Calculated properties

crystal & case & method & remark & result \\
\hline
gaseous Mo(PhEt)(CO) & name: carbonyl(ethylbenzene)molybdenum & ωB97X-D3(BJ) & - & Hirshfeld charge on the Mo atom 0.38 e; Hirshfeld charge on the ethylbenzene ligand -0.20 e; Hirshfeld charge on the carbonyl ligand -0.18 e \\
H-covered Ge(110) & reaction SiCl4(g) + H* → SiCl3* + HCl(g) (exchange with a surface group; the two bonds swap partners) at a surface Ge atom, 1.36 nm² cell & r2SCAN+rVV10 & - & length of the new Si-Ge bond in the product 2.39 Å \\
gas-phase dissociation HfF4(AsH3)⁺ (in loosely held pieces) → HfF4⁺ + AsH3 & - & ωB97M-V//ωB97X-D3(BJ) & not checked against measurements & dissociation energy at 0 K 4.73 eV \\
amorphous InGaZnO4 of low density (4.75 g/cm³) & O atom (bonded to 2 In and 1 Zn; 2.51 Å from the defect) at interstitial H (charge -1; as H on metal; nearest metals In at 1.9 Å, Zn at 1.9 Å, In at 2.3 Å, Ga at 3.1 Å and In at 3.3 Å) & r²SCAN & such values missed their lab check; a learned potential made the glass; usually not the lowest form at this charge; includes a lasting rearrangement of the glass & quadrupole coupling C_Q of ¹⁷O 3.83 MHz; field-gradient asymmetry η 0.45 \\